Relaxed structures from a DFT study of these cases:
- (tert-butylimido)tris(dimethylamido)tantalum adsorbed on a full inhibitor layer of (dimethylamino)trimethylsilane (bound by SiMe3(NMe2) + H* → SiC3H9* + C2H7N; 2.8 per nm²) on amorphous SiO2 with 4.1 OH per nm²
- the reaction O-H* + Ta(NtBu)(NMe2)3 → O-Ta(NtBu)(NMe2)2* + HNMe2 (Ta(NtBu)(NMe2)3 = (tert-butylimido)tris(dimethylamido)tantalum) at a full inhibitor layer of (dimethylamino)trimethylsilane (bound by SiMe3(NMe2) + H* → SiC3H9* + C2H7N; 2.8 per nm²) on amorphous SiO2 with 4.1 OH per nm²
- the reaction O-H* + Ta(NtBu)(NMe2)3 → O-Ta(NHtBu)(NMe2)3* (Ta(NtBu)(NMe2)3 = (tert-butylimido)tris(dimethylamido)tantalum) at a full inhibitor layer of (dimethylamino)trimethylsilane (bound by SiMe3(NMe2) + H* → SiC3H9* + C2H7N; 2.8 per nm²) on amorphous SiO2 with 4.1 OH per nm²
- the reaction O-[C3H9Si]* + Ta(NtBu)(NMe2)3 → O-Ta(NtBu)(NMe2)2* + [C3H9Si]NMe2 (Ta(NtBu)(NMe2)3 = (tert-butylimido)tris(dimethylamido)tantalum) at a full inhibitor layer of (dimethylamino)trimethylsilane (bound by SiMe3(NMe2) + H* → SiC3H9* + C2H7N; 2.8 per nm²) on amorphous SiO2 with 4.1 OH per nm²
- (tert-butylimido)tris(dimethylamido)tantalum adsorbed on a full inhibitor layer of (dimethylamino)trimethylsilane (bound by SiMe3(NMe2) + H* → SiC3H9* + C2H7N; 2.8 per nm²), less one molecule per cell, on amorphous SiO2 with 4.1 OH per nm²
- the reaction O-H* + Ta(NtBu)(NMe2)3 → O-Ta(NtBu)(NMe2)2* + HNMe2 (Ta(NtBu)(NMe2)3 = (tert-butylimido)tris(dimethylamido)tantalum) at a full inhibitor layer of (dimethylamino)trimethylsilane (bound by SiMe3(NMe2) + H* → SiC3H9* + C2H7N; 2.8 per nm²), less one molecule per cell, on amorphous SiO2 with 4.1 OH per nm²
- the reaction O-H* + Ta(NtBu)(NMe2)3 → O-Ta(NHtBu)(NMe2)3* (Ta(NtBu)(NMe2)3 = (tert-butylimido)tris(dimethylamido)tantalum) at a full inhibitor layer of (dimethylamino)trimethylsilane (bound by SiMe3(NMe2) + H* → SiC3H9* + C2H7N; 2.8 per nm²), less one molecule per cell, on amorphous SiO2 with 4.1 OH per nm²
- the reaction O-[C3H9Si]* + Ta(NtBu)(NMe2)3 → O-Ta(NtBu)(NMe2)2* + [C3H9Si]NMe2 (Ta(NtBu)(NMe2)3 = (tert-butylimido)tris(dimethylamido)tantalum) at a full inhibitor layer of (dimethylamino)trimethylsilane (bound by SiMe3(NMe2) + H* → SiC3H9* + C2H7N; 2.8 per nm²), less one molecule per cell, on amorphous SiO2 with 4.1 OH per nm²

They can include metastable forms and reference structures, such as a clean host or a free molecule. Learned potentials proposed many of the starting structures, and made any amorphous part.

A slab (C22H71N4O60Si33Ta), relaxed in r2SCAN+rVV10 with the first 34 atoms held:
191
Lattice="12.0481 0 0 -0.1842 12.0409 0 0 0 32.5" pbc="T T F"
H 6.495 8.504 6
H 1.397 2.37 6.221
H 5.891 4.253 6.189
H 11.44 11.547 6.236
O 0.269 11.591 6.618
O 0.771 2.226 6.933
O 8.161 3.645 7.092
H 10.633 4.226 7.212
Si 6.606 3.958 7.436
Si 6.571 8.685 7.449
Si 0.771 0.764 7.654
O 7.192 10.182 7.744
H 2.94 4.14 7.884
Si 9.444 3.98 8.027
O 5.941 2.668 8.148
O 7.549 7.546 8.092
O 5.076 8.57 8.086
O 2.237 0.405 8.21
O 6.488 5.182 8.481
O 9.145 0.083 8.704
O 11.695 0.874 8.784
O 9.067 5.368 8.81
O 3.884 10.753 8.875
O 9.703 2.679 8.951
Si 7.654 6.183 8.968
Si 7.948 10.878 9.001
Si 3.326 0.06 9.347
Si 10.2 1.178 9.301
Si 4.285 9.267 9.312
O 8.806 9.659 9.647
O 2.968 8.441 9.835
O 6.863 11.426 10.101
O 5.329 9.28 10.562
O 2.308 11.819 10.685
Si 3.009 4.3 9.328
O 3.03 5.896 9.454
O 4.472 1.161 9.662
Si 5.357 2.517 9.658
O 4.371 3.74 9.991
O 1.791 3.609 10.146
O 7.296 6.458 10.513
Si 2.855 7.018 10.571
O 6.542 2.641 10.763
O 10.334 1.102 10.909
Si 9.202 9.494 11.218
O 1.411 6.766 11.27
O 10.669 10.055 11.525
O 11.746 3.258 11.577
O 4.139 7.033 11.58
Si 1.314 3.316 11.67
O 9.02 7.972 11.703
Si 7.102 11.485 11.72
O 9.043 3.185 11.757
Si 10.449 2.366 11.933
Si 7.69 7.076 11.939
Si 4.984 8.394 11.915
Si 7.599 2.467 11.974
Si 1.993 0.294 12.123
O 7.898 0.883 12.075
O 8.178 10.366 12.1
O 1.994 1.927 12.2
O 0.297 11.866 12.371
O 6.422 7.951 12.526
O 1.74 4.569 12.64
Si 1.19 6.107 12.745
Si 11.38 10.668 12.842
O 5.889 11.246 12.77
O 4.02 9.244 12.887
O 8.025 5.945 13.025
O 2.732 11.591 13.229
O 10.673 1.869 13.444
O 7.061 2.881 13.447
O 11.741 6.072 13.368
O 0.217 9.421 13.382
O 1.94 7.211 13.688
Si 3.354 10.275 13.944
O 10.337 11.331 13.916
Si 1.136 8.487 14.341
Si 5.895 11.35 14.415
Si 10.191 0.784 14.542
Si 8.364 6.128 14.612
H 1.573 1.218 14.691
H 4.194 3.376 14.736
H 6.666 7.556 14.739
O 6.058 0.87 14.81
O 8.634 1.148 14.847
Si 7.238 1.965 14.792
H 5.05 4.923 14.78
O 9.737 6.988 14.751
Si 11.271 6.515 14.883
O 2.294 9.474 14.872
O 4.489 10.773 14.956
O 7.07 10.528 15.128
O 7.126 6.923 15.302
C 4.52 4.188 15.392
O 8.689 4.761 15.368
O 0.111 7.805 15.386
C 1.668 1.459 15.75
H 8.008 4.159 15.72
H 1.592 2.547 15.828
H 3.622 4.671 15.788
O 10.948 0.951 15.943
O 11.519 5.331 15.928
H -0.073 10.328 15.953
H 2.669 1.161 16.065
O 6.994 2.912 16.084
H 9.169 8.612 16.253
H 9.791 10.245 16.444
Si 0.326 0.628 16.735
Si 5.593 3.563 16.776
C 9.072 9.525 16.837
Si 7.376 10.239 16.755
C 0.325 10.825 16.837
H 6.105 8.116 17.007
H 1.367 10.534 16.954
H 4.583 1.333 17.176
H 5.063 9.525 17.264
H 8.317 0.486 17.404
H 10.331 2.983 17.397
H 6.674 5.719 17.371
C 6.059 9.114 17.441
H 6.573 0.312 17.64
H 1.626 3.998 17.586
Si 11.479 5.186 17.584
H 11.821 10.442 17.697
C 7.346 11.837 17.717
C 4.729 2.243 17.761
H 9.246 4.272 17.906
C 6.171 4.915 17.909
H 1.801 5.728 17.887
H 9.352 9.306 17.869
H 3.197 11.091 17.922
C 10.251 3.866 18.034
H 11.536 7.638 18.027
H 3.742 2.601 18.07
C 1.19 4.849 18.113
H 9.886 7.01 18.114
H 2.126 8.868 18.236
H 5.314 5.352 18.43
C 10.929 6.792 18.357
C 0.259 1.266 18.476
H 6.19 9.014 18.522
H 0.357 2.346 18.568
H 5.288 1.986 18.663
H 6.85 4.517 18.667
H 7.505 11.607 18.776
H 1.077 0.805 19.038
H 11.379 0.964 18.966
C 3.325 11.167 19.012
H 10.36 3.551 19.075
H 1.266 4.654 19.186
H 4.353 10.843 19.235
H 3.414 0.173 19.295
C 2.378 8.975 19.302
H 11.002 6.719 19.447
H 3.37 8.527 19.457
H 10.221 10.655 19.51
N 2.347 10.366 19.72
H 1.656 8.374 19.866
H 11.394 9.384 19.865
C 10.727 10.12 20.328
H 2.6 2.515 20.402
H 10.267 0.582 20.929
H 9.956 9.565 20.884
N 11.456 11.035 21.18
H 4.633 1.346 21.307
H 1.168 2.735 21.414
C 2.26 2.714 21.42
Ta 1.386 10.845 21.407
C 10.773 0.016 21.726
H 2.631 3.696 21.725
N 2.234 0.354 21.958
H 0.28 8.245 21.956
H 11.347 0.715 22.332
C 4.297 1.568 22.322
C 2.765 1.62 22.371
H 9.803 11.616 22.357
H 4.731 2.521 22.634
H 1.66 7.359 22.623
C 1.015 8.238 22.768
N 1.781 9.469 22.793
H 4.667 0.782 22.983
H 0.457 8.093 23.704
C 2.303 1.924 23.801
H 1.213 1.97 23.844
H 3.425 8.68 23.852
C 2.708 9.511 23.902
H 3.265 10.447 23.889
H 2.706 2.878 24.147
H 2.637 1.137 24.479
H 2.184 9.433 24.866

A slab (C22H71N4O60Si33Ta), relaxed in r2SCAN+rVV10 with the first 34 atoms held:
191
Lattice="12.0481 0 0 -0.1842 12.0409 0 0 0 32.5" pbc="T T F"
H 6.495 8.504 6
H 1.397 2.37 6.221
H 5.891 4.253 6.189
H 11.44 11.547 6.236
O 0.269 11.591 6.618
O 0.771 2.226 6.933
O 8.161 3.645 7.092
H 10.633 4.226 7.212
Si 6.606 3.958 7.436
Si 6.571 8.685 7.449
Si 0.771 0.764 7.654
O 7.192 10.182 7.744
H 2.94 4.14 7.884
Si 9.444 3.98 8.027
O 5.941 2.668 8.148
O 7.549 7.546 8.092
O 5.076 8.57 8.086
O 2.237 0.405 8.21
O 6.488 5.182 8.481
O 9.145 0.083 8.704
O 11.695 0.874 8.784
O 9.067 5.368 8.81
O 3.884 10.753 8.875
O 9.703 2.679 8.951
Si 7.654 6.183 8.968
Si 7.948 10.878 9.001
Si 3.326 0.06 9.347
Si 10.2 1.178 9.301
Si 4.285 9.267 9.312
O 8.806 9.659 9.647
O 2.968 8.441 9.835
O 6.863 11.426 10.101
O 5.329 9.28 10.562
O 2.308 11.819 10.685
Si 3.007 4.299 9.328
O 3.022 5.895 9.455
O 4.471 1.162 9.662
Si 5.356 2.518 9.658
O 4.371 3.742 9.989
O 1.792 3.603 10.148
O 7.296 6.459 10.513
Si 2.853 7.018 10.572
O 6.54 2.642 10.765
O 10.333 1.101 10.909
Si 9.207 9.493 11.216
O 1.41 6.77 11.274
O 10.677 10.049 11.519
O 11.744 3.257 11.577
O 4.141 7.03 11.576
Si 1.312 3.313 11.672
O 9.021 7.972 11.701
Si 7.105 11.481 11.719
O 9.04 3.182 11.764
Si 10.448 2.364 11.934
Si 7.689 7.08 11.938
Si 4.983 8.393 11.912
Si 7.595 2.465 11.977
Si 1.996 0.294 12.127
O 7.895 0.881 12.074
O 8.188 10.369 12.098
O 1.992 1.927 12.209
O 0.303 11.861 12.373
O 6.421 7.956 12.523
O 1.735 4.568 12.641
Si 1.187 6.106 12.746
Si 11.387 10.661 12.837
O 5.894 11.233 12.769
O 4.01 9.245 12.874
O 8.024 5.952 13.027
O 2.735 11.598 13.241
O 10.677 1.864 13.443
O 11.737 6.076 13.368
O 0.223 9.415 13.379
O 7.05 2.868 13.451
O 1.941 7.203 13.692
Si 3.358 10.271 13.941
O 10.341 11.324 13.908
Si 1.14 8.482 14.341
Si 5.909 11.325 14.414
Si 10.191 0.774 14.533
Si 8.362 6.136 14.613
O 6.065 0.844 14.817
O 8.634 1.133 14.835
Si 7.236 1.948 14.792
H 4.174 3.3 14.802
H 4.988 4.871 14.816
O 9.734 6.998 14.759
H 6.678 7.59 14.792
H 1.919 1.142 14.944
Si 11.267 6.519 14.884
O 2.3 9.468 14.868
O 4.503 10.745 14.956
O 7.09 10.495 15.11
O 7.127 6.92 15.318
C 4.493 4.126 15.445
O 8.687 4.76 15.353
O 0.112 7.807 15.388
H 1.275 2.642 15.61
H 8.008 4.156 15.702
O 10.94 0.941 15.937
C 1.628 1.64 15.871
H 3.59 4.586 15.858
O 11.512 5.33 15.925
H 0.032 10.41 15.946
O 7 2.892 16.087
H 9.387 8.793 16.222
H 2.531 1.746 16.474
H 9.855 10.475 16.457
Si 7.442 10.238 16.736
Si 0.305 0.693 16.771
Si 5.617 3.547 16.807
C 9.199 9.684 16.82
C 0.431 10.904 16.831
H 5.307 8.982 16.901
H 1.492 10.668 16.9
H 4.536 1.363 17.32
H 6.824 5.651 17.318
H 8.178 0.555 17.37
H 10.231 3.02 17.39
H 6.655 7.992 17.448
C 6.247 9.002 17.458
H 6.453 0.219 17.59
H 1.533 3.927 17.631
Si 11.436 5.196 17.582
H -0.074 10.461 17.693
C 7.27 11.838 17.676
H 3.074 8.528 17.817
H 3.941 10.789 17.85
C 4.803 2.262 17.879
H 9.175 4.341 17.876
C 6.222 4.935 17.877
H 1.775 5.654 17.902
H 9.48 9.469 17.854
C 10.166 3.908 18.02
H 9.875 7.061 18.03
H 11.542 7.647 18.029
C 1.127 4.805 18.137
H 3.887 2.679 18.311
H 5.374 5.484 18.293
C 10.898 6.817 18.328
C 0.113 1.261 18.534
H 6.004 9.269 18.491
H 5.457 1.973 18.705
H 0.146 2.339 18.669
H 6.811 4.553 18.714
H 1.637 9.013 18.728
H 7.437 11.62 18.735
C 2.678 8.68 18.833
H 2.611 11.442 18.829
C 3.577 10.918 18.88
H 11.22 0.893 18.953
H 0.925 0.824 19.123
H 10.251 3.599 19.064
H 1.187 4.633 19.215
H 10.915 6.75 19.42
H 2.68 7.724 19.354
H 4.287 11.581 19.388
N 3.472 9.645 19.566
H 3.941 5.701 20.02
H 8.113 10.079 20.358
H 6.393 6.099 20.649
H 7.079 0.186 20.775
H 7.371 8.569 20.916
C 3.724 5.514 21.073
C 7.5 9.625 21.151
H 3.815 4.44 21.261
H 2.693 5.816 21.269
Ta 4.393 9.443 21.32
N 6.212 10.278 21.258
H 2.91 11.924 21.45
C 6.346 11.691 21.563
H 5.551 0.129 21.662
C 6.13 5.88 21.685
N 4.544 7.709 21.683
H 6.26 4.808 21.86
C 4.685 6.311 21.965
H 8.072 9.705 22.087
H 6.816 6.424 22.338
H 1.553 11.473 22.482
C 2.648 11.565 22.451
H 6.882 11.851 22.509
N 3.295 10.3 22.746
H 3.122 0.305 23.169
C 4.346 6.049 23.438
H 3.318 6.35 23.646
H 4.455 4.989 23.681
C 2.91 9.792 24.045
H 5.012 6.625 24.084
H 1.824 9.631 24.106
H 3.41 8.845 24.242
H 3.18 10.499 24.842

A slab (C22H71N4O60Si33Ta), relaxed in r2SCAN+rVV10 with the first 34 atoms held:
191
Lattice="12.0481 0 0 -0.1842 12.0409 0 0 0 32.5" pbc="T T F"
H 6.495 8.504 6
H 1.397 2.37 6.221
H 5.891 4.253 6.189
H 11.44 11.547 6.236
O 0.269 11.591 6.618
O 0.771 2.226 6.933
O 8.161 3.645 7.092
H 10.633 4.226 7.212
Si 6.606 3.958 7.436
Si 6.571 8.685 7.449
Si 0.771 0.764 7.654
O 7.192 10.182 7.744
H 2.94 4.14 7.884
Si 9.444 3.98 8.027
O 5.941 2.668 8.148
O 7.549 7.546 8.092
O 5.076 8.57 8.086
O 2.237 0.405 8.21
O 6.488 5.182 8.481
O 9.145 0.083 8.704
O 11.695 0.874 8.784
O 9.067 5.368 8.81
O 3.884 10.753 8.875
O 9.703 2.679 8.951
Si 7.654 6.183 8.968
Si 7.948 10.878 9.001
Si 3.326 0.06 9.347
Si 10.2 1.178 9.301
Si 4.285 9.267 9.312
O 8.806 9.659 9.647
O 2.968 8.441 9.835
O 6.863 11.426 10.101
O 5.329 9.28 10.562
O 2.308 11.819 10.685
Si 3.008 4.298 9.33
O 3.015 5.895 9.459
O 4.472 1.162 9.663
Si 5.358 2.517 9.659
O 4.374 3.743 9.992
O 1.794 3.6 10.151
O 7.294 6.463 10.512
Si 2.854 7.02 10.575
O 6.546 2.643 10.763
O 10.336 1.097 10.909
Si 9.21 9.489 11.214
O 1.415 6.78 11.286
O 10.681 10.049 11.504
O 11.748 3.252 11.584
O 4.145 7.03 11.576
Si 1.316 3.314 11.677
O 9.024 7.968 11.703
Si 7.107 11.477 11.719
O 9.049 3.175 11.772
Si 10.456 2.355 11.94
Si 7.69 7.078 11.939
Si 4.983 8.394 11.914
Si 7.601 2.462 11.976
Si 2.001 0.297 12.127
O 7.896 0.878 12.071
O 8.191 10.365 12.098
O 1.999 1.929 12.215
O 0.306 11.865 12.371
O 6.422 7.955 12.527
O 1.737 4.572 12.644
Si 1.191 6.111 12.756
Si 11.395 10.655 12.822
O 5.9 11.226 12.775
O 4.007 9.235 12.885
O 8.014 5.94 13.021
O 2.747 11.595 13.229
O 0.242 9.409 13.345
O 10.694 1.843 13.444
O 7.053 2.864 13.45
O 11.738 6.081 13.368
O 1.945 7.204 13.71
Si 3.358 10.272 13.946
O 10.346 11.298 13.902
Si 1.138 8.492 14.338
Si 5.912 11.325 14.42
Si 10.202 0.75 14.53
Si 8.355 6.107 14.609
O 9.72 6.98 14.745
O 6.075 0.844 14.821
O 8.646 1.121 14.82
Si 7.253 1.942 14.787
H 4.173 3.183 14.822
H 4.951 4.773 14.818
H 6.638 7.508 14.754
Si 11.26 6.532 14.879
O 2.282 9.492 14.878
O 4.504 10.749 14.955
H 1.962 0.722 15.067
O 7.092 10.504 15.13
O 8.7 4.736 15.347
O 7.104 6.876 15.313
O 0.086 7.836 15.372
C 4.474 4.023 15.455
H 1.469 2.315 15.636
H 8.027 4.135 15.719
O 10.948 0.896 15.935
H 3.564 4.465 15.869
O 11.538 5.362 15.933
C 1.696 1.294 15.957
O 7.03 2.884 16.086
H 9.703 9.561 16.101
H 11.889 10.226 16.098
H 2.583 1.326 16.593
H 8.802 8.181 16.717
Si 0.245 0.538 16.842
Si 5.62 3.475 16.814
Si 7.41 10.21 16.753
C 8.982 9.245 16.857
H 5.855 8.295 17.002
C 0.195 10.732 16.996
H 1.224 10.42 17.175
H 4.703 1.213 17.266
H 6.581 5.703 17.348
H 8.703 0.32 17.361
H 5.044 9.815 17.408
H 10.199 3.135 17.471
H 1.568 3.711 17.457
C 5.982 9.264 17.488
H 6.953 0.446 17.564
Si 11.599 5.192 17.584
H 1.986 5.406 17.728
C 7.624 11.819 17.675
C 4.875 2.122 17.846
H 9.439 9.39 17.838
H 11.635 10.371 17.828
C 6.153 4.873 17.912
C 1.278 4.615 17.995
H 9.281 4.557 17.956
C 10.232 4.036 18.087
H 0.012 7.584 18.105
H 3.912 2.459 18.242
H 3.042 11.18 18.151
H 10.339 7.229 18.269
C 11.341 6.83 18.437
H 5.288 5.256 18.462
H 6.175 9.078 18.549
C 0.026 1.229 18.551
H 0.139 2.309 18.613
H 6.885 4.53 18.647
H 5.509 1.872 18.7
H 2.24 8.885 18.695
H 7.725 11.593 18.742
H 11.089 0.967 18.947
H 10.316 3.736 19.135
H 1.388 4.422 19.066
H 0.767 0.773 19.216
C 3.202 11.352 19.227
H 3.21 0.364 19.435
H 4.262 11.134 19.429
H 11.464 6.691 19.516
C 2.507 9.117 19.737
H 10.258 10.042 19.718
H 3.55 8.802 19.891
N 2.327 10.526 20.031
H 2.505 2.547 20.181
H 11.633 9.093 20.273
H 1.88 8.49 20.382
C 10.823 9.746 20.615
H 9.897 0.107 20.779
H 3.941 2.079 21.107
C 3.006 2.642 21.147
H 10.149 9.143 21.243
H 0.26 2.757 21.324
H 3.24 3.697 21.313
N 11.332 10.904 21.316
Ta 1.251 11.061 21.63
C 10.274 11.823 21.67
N 1.823 0.713 22.002
H 10.87 0.666 22.155
C 2.101 2.096 22.258
C 0.786 2.887 22.273
H 0.976 3.953 22.428
H 0.583 8.374 22.44
H 9.55 11.356 22.355
H 0.139 2.532 23.078
N 1.766 9.947 23.202
C 1.215 8.61 23.303
H 2.006 7.847 23.353
H 3.75 1.687 23.602
C 2.805 2.235 23.613
H 3.015 3.284 23.838
H 0.586 8.501 24.2
H 2.952 11.304 24.257
H 2.178 1.825 24.407
C 2.563 10.293 24.359
H 3.411 9.603 24.478
H 1.968 10.241 25.284

A slab (C12H44O60Si33), relaxed in r2SCAN+rVV10 with the first 34 atoms held:
149
Lattice="12.0481 0 0 -0.1842 12.0409 0 0 0 27.5" pbc="T T F"
H 6.495 8.504 6
H 1.397 2.37 6.221
H 5.891 4.253 6.189
H 11.44 11.547 6.235
O 0.269 11.591 6.618
O 0.771 2.226 6.933
O 8.161 3.645 7.092
H 10.633 4.226 7.212
Si 6.606 3.958 7.436
Si 6.571 8.685 7.449
Si 0.771 0.764 7.654
O 7.192 10.182 7.743
H 2.94 4.14 7.884
Si 9.444 3.98 8.027
O 5.941 2.668 8.148
O 7.549 7.546 8.092
O 5.076 8.57 8.086
O 2.237 0.405 8.21
O 6.488 5.182 8.481
O 9.145 0.083 8.704
O 11.695 0.874 8.784
O 9.067 5.368 8.81
O 3.884 10.753 8.875
O 9.703 2.679 8.951
Si 7.654 6.183 8.968
Si 7.948 10.878 9
Si 3.326 0.06 9.347
Si 10.2 1.178 9.301
Si 4.285 9.267 9.312
O 8.806 9.659 9.647
O 2.968 8.441 9.835
O 6.863 11.426 10.101
O 5.329 9.28 10.562
O 2.308 11.819 10.685
Si 3.012 4.298 9.328
O 3.032 5.894 9.453
O 4.472 1.16 9.663
Si 5.358 2.515 9.658
O 4.373 3.739 9.994
O 1.794 3.606 10.147
O 7.297 6.454 10.515
Si 2.856 7.018 10.569
O 6.546 2.639 10.76
O 10.334 1.096 10.909
Si 9.204 9.49 11.217
O 1.41 6.768 11.265
O 10.673 10.048 11.521
O 11.748 3.251 11.577
O 4.139 7.031 11.578
Si 1.315 3.314 11.67
O 9.017 7.97 11.704
Si 7.104 11.482 11.719
O 9.049 3.179 11.762
Si 10.454 2.358 11.937
Si 7.684 7.078 11.942
Si 4.979 8.395 11.913
Si 7.602 2.467 11.973
Si 1.995 0.292 12.127
O 7.893 0.881 12.082
O 8.185 10.368 12.099
O 1.993 1.926 12.206
O 0.301 11.861 12.378
O 6.42 7.963 12.522
O 1.733 4.57 12.64
Si 1.183 6.108 12.739
Si 11.379 10.662 12.84
O 5.892 11.23 12.766
O 4.01 9.24 12.884
O 7.998 5.959 13.047
O 2.736 11.593 13.233
O 11.73 6.083 13.35
O 10.684 1.862 13.448
O 7.064 2.889 13.442
O 0.209 9.416 13.39
O 1.938 7.207 13.684
Si 3.353 10.272 13.944
O 10.329 11.325 13.908
Si 1.135 8.481 14.342
Si 5.899 11.347 14.409
Si 10.192 0.775 14.543
Si 8.329 6.183 14.632
H 1.434 1.339 14.676
H 4.129 3.254 14.692
H 4.946 4.823 14.727
O 9.724 7.01 14.744
H 6.684 7.676 14.734
O 6.06 0.871 14.789
Si 7.236 1.971 14.785
O 8.642 1.168 14.852
Si 11.252 6.517 14.866
O 2.288 9.477 14.871
O 4.497 10.762 14.952
O 7.087 10.552 15.134
C 4.433 4.079 15.343
O 7.113 7.028 15.305
O 8.611 4.833 15.432
O 0.109 7.79 15.384
C 1.683 1.374 15.737
H 7.924 4.212 15.735
H 3.521 4.545 15.73
H 2.655 0.897 15.864
O 10.956 0.907 15.946
O 11.474 5.311 15.892
H 1.791 2.432 15.988
O 6.957 2.915 16.071
H -0.012 10.234 16.053
H 9.792 10.095 16.297
H 9.065 8.504 16.428
Si 0.332 0.58 16.742
Si 5.516 3.502 16.74
Si 7.411 10.312 16.767
C 9.065 9.503 16.855
C 0.328 10.781 16.93
H 5.877 8.365 16.982
H 4.559 1.244 17.142
H 1.365 10.503 17.123
H 10.304 2.916 17.333
H 6.5 5.707 17.305
H 8.54 0.503 17.382
H 1.573 4.001 17.54
Si 11.408 5.146 17.545
C 6.034 9.305 17.512
H 5.094 9.862 17.509
H 6.781 0.498 17.55
C 4.7 2.153 17.73
C 7.497 11.938 17.677
H 9.194 4.181 17.848
H 11.77 10.435 17.77
C 6.02 4.897 17.856
H 1.717 5.726 17.871
H 9.409 9.439 17.89
C 10.206 3.793 17.974
H 11.401 7.593 18.023
H 3.715 2.492 18.063
C 1.121 4.834 18.082
H 9.767 6.922 18.06
C 10.808 6.727 18.326
H 5.138 5.314 18.351
C 0.277 1.253 18.475
H 0.333 2.337 18.542
H 5.282 1.902 18.619
H 6.704 4.549 18.634
H 6.275 9.062 18.551
H 7.592 11.722 18.747
H 1.132 0.84 19.021
H 11.419 0.925 18.99
H 10.32 3.474 19.013
H 1.2 4.625 19.151
H 10.858 6.647 19.416

A slab (C12H44O60Si33), relaxed in r2SCAN+rVV10 with the first 34 atoms held:
149
Lattice="12.0481 0 0 -0.1842 12.0409 0 0 0 27.5" pbc="T T F"
H 6.495 8.504 6
H 1.397 2.37 6.221
H 5.891 4.253 6.189
H 11.44 11.547 6.235
O 0.269 11.591 6.618
O 0.771 2.226 6.933
O 8.161 3.645 7.092
H 10.633 4.226 7.212
Si 6.606 3.958 7.436
Si 6.571 8.685 7.449
Si 0.771 0.764 7.654
O 7.192 10.182 7.743
H 2.94 4.14 7.884
Si 9.444 3.98 8.027
O 5.941 2.668 8.148
O 7.549 7.546 8.092
O 5.076 8.57 8.086
O 2.237 0.405 8.21
O 6.488 5.182 8.481
O 9.145 0.083 8.704
O 11.695 0.874 8.784
O 9.067 5.368 8.81
O 3.884 10.753 8.875
O 9.703 2.679 8.951
Si 7.654 6.183 8.968
Si 7.948 10.878 9
Si 3.326 0.06 9.347
Si 10.2 1.178 9.301
Si 4.285 9.267 9.312
O 8.806 9.659 9.647
O 2.968 8.441 9.835
O 6.863 11.426 10.101
O 5.329 9.28 10.562
O 2.308 11.819 10.685
Si 3.009 4.303 9.329
O 3.018 5.897 9.469
O 4.469 1.163 9.661
Si 5.356 2.517 9.656
O 4.37 3.741 9.991
O 1.788 3.609 10.146
O 7.33 6.462 10.521
Si 2.85 7.025 10.582
O 6.55 2.637 10.749
O 10.345 1.093 10.908
Si 9.194 9.5 11.221
O 1.405 6.774 11.289
O 10.664 10.076 11.492
O 11.754 3.259 11.596
O 4.13 7.041 11.593
Si 1.327 3.321 11.674
O 9.034 7.984 11.733
Si 7.102 11.503 11.713
O 9.053 3.186 11.752
Si 10.455 2.356 11.919
Si 4.997 8.393 11.922
Si 7.599 2.473 11.968
Si 7.707 7.076 11.963
Si 1.999 0.308 12.124
O 7.926 0.894 12.067
O 8.161 10.37 12.096
O 2.016 1.941 12.208
O 0.288 11.916 12.354
O 6.429 7.934 12.519
O 1.752 4.576 12.644
O 5.858 11.318 12.731
Si 1.198 6.11 12.764
Si 11.375 10.705 12.799
O 4.032 9.264 12.88
O 8.074 5.925 13.015
O 2.72 11.612 13.247
O 0.248 9.48 13.33
O 7.032 2.904 13.42
O 11.763 6.03 13.433
O 10.663 1.899 13.454
O 1.92 7.234 13.703
O 10.296 11.35 13.845
Si 3.378 10.295 13.94
H 10.05 3.846 14.169
Si 1.131 8.541 14.312
Si 5.905 11.407 14.377
Si 10.147 0.775 14.519
Si 8.636 5.63 14.505
H 4.085 3.259 14.741
O 9.29 4.153 14.67
O 6.065 0.916 14.806
O 8.612 1.189 14.844
Si 7.23 2.04 14.801
O 9.747 6.766 14.883
O 2.306 9.496 14.862
O 4.518 10.8 14.944
H 1.666 1.523 15.027
H 4.821 4.852 14.963
Si 11.341 6.523 14.951
O 7.13 10.583 14.991
O 0.054 7.917 15.343
C 4.331 4.024 15.482
O 7.447 5.684 15.589
H 0.946 2.972 15.729
O 10.901 0.853 15.918
H 3.388 4.396 15.893
C 1.39 2.003 15.972
H 7.301 4.797 15.956
H 9.525 8.844 15.986
O 6.919 2.972 16.09
O 11.774 5.435 16.052
H 1.033 10.814 16.124
H 6.497 7.782 16.191
H 9.856 10.517 16.449
H 2.317 2.181 16.515
Si 7.436 10.054 16.545
C 9.235 9.646 16.664
Si 5.438 3.358 16.819
Si 0.198 0.897 16.875
C 6.34 8.597 16.9
H 5.288 8.893 16.86
H 4.452 1.071 17.023
C 0.715 11.235 17.076
H 7.767 0.308 17.503
H 9.8 3.774 17.526
H -0.004 10.548 17.527
C 4.705 1.892 17.696
Si 11.634 5.449 17.717
H 6.103 5.61 17.686
H 9.455 9.33 17.688
H 1.6 11.264 17.718
C 7.041 11.429 17.738
H 5.973 11.65 17.735
H 9.194 5.394 17.834
H 10.887 7.811 17.908
H 6.541 8.204 17.901
H 1.221 3.575 18.024
C 5.828 4.643 18.109
C 9.98 4.682 18.105
H 3.792 2.215 18.206
H 1.968 5.167 18.171
H 0.576 7.683 18.157
C 1.078 4.58 18.412
C 11.667 7.197 18.358
H 5.388 1.52 18.462
C 11.691 1.455 18.562
H 11.204 2.428 18.572
H 4.949 4.793 18.742
H 6.644 4.306 18.754
H 7.311 11.132 18.755
H 10.976 0.72 18.941
H 9.864 4.449 19.166
H 0.482 1.488 19.261
H 11.509 7.193 19.44
H 1.008 4.515 19.501
